{"formula": "trigonal PtSnS4", "sg": "P-3m1", "case": "substitutional As impurity at the S site (next to 3 Pt), site fraction 1/16", "xc": "r2SCAN+D3(BJ)", "cell parameter a [Å]": 3.628, "c [Å]": 10.84, "avg. dopant–NN distance (3 neighbors) [Å]": 2.455, "ΔV_atom/V_atom [%]": -1.069}
{"formula": "In3Al2NAs4", "sg": "R3m", "case": "(010) surface, 4.0 Å film", "xc": "PBEsol", "EA [eV]": 3.8}
{"formula": "tetragonal Al4CuIr", "sg": "I422", "xc": "PBE", "volume per atom [Å³/atom]": 15}
{"formula": "Sb2Se2Te", "case": "nanosheet", "xc": "PBEsol+D3(BJ)", "computed largest spacing between adjacent energy levels near the Fermi level [eV]": 0.707, "computed occupied-unoccupied gap [eV]": 0.707}